First-principles data

At the PBEsol level, a neutral Pd vacancy defect (site 1 of 4) in YV2Pd9 (space group P4/mmm, #123) (periodic cell with 24 atoms) (remark: doubtful: the cell, or its vacuum, may be too small for this result) shows a mean outward shift of the defect site's first shell of neighbours of -0.001 Å.

According to r2SCAN, a neutral Nb-on-Ti antisite (site 4 of 5) in Ti5NbC2N4 (space group P3m1) (48-atom cell) has a mean outward shift of the defect site's first shell of neighbours of 0.042 Å.

According to r2SCAN, a neutral Ir vacancy defect (site 1 of 3) in FeIr5 (space group Cmmm, #65) (periodic cell with 48 atoms) has a mean outward shift of the defect site's first shell of neighbours of -0.026 Å and a largest shift of a host atom of 0.065 Å.

According to r2SCAN, a neutral Si vacancy defect (site 6 of 11) in Ge3Si11C2 (space group P1, #1) (periodic cell with 32 atoms) has a mean outward shift of the defect site's first shell of neighbours of -0.520 Å and a largest shift of a host atom of 1.807 Å.